pristine TiN(100), reaction Ru(dmbd)(CO)3 → Ru(CO)3* + dmbd* (Ru(dmbd)(CO)3 = tricarbonyl(2,3-dimethylbutadiene)ruthenium) at a full inhibitor layer of butanal (bound by butanal → C4H7O* + ½ H2; 5.6 per nm²), less one molecule per cell,, 10 Pa gas pressure, 1.78 nm² cell | transition-state theory on rev-vdW-DF2//r2SCAN+rVV10 (remark: not checked against measurements; from a constrained structure, not a true saddle; its electronic state is in doubt; the inhibitors move aside, over an unknown barrier; with estimated vibrations) | log10[k(250 °C)/s⁻¹] for the adsorbed precursor state reacting -30.3